DFT results

r2SCAN gives a Sn₅Ba₃(001) slab (Cmcm) (outermost layer half a layer of Ba, subsurface Sn) a surface energy γ of 0.64 J m⁻².
r2SCAN gives the (001) surface of LuMoO4Br (P-1) (ending in O over Br and Mo) a surface energy γ of 0.51 J m⁻².
r2SCAN predicts that a cubic TiSrO₃(100) slab (outermost layer half a layer of TiO₂, subsurface SrO) has a surface energy γ of 1.38 J m⁻².
r2SCAN predicts that the (10-1) surface of BiTa3O9 (P21/m) (ending in Bi over 2 O) has a surface energy γ of 0.82 J m⁻².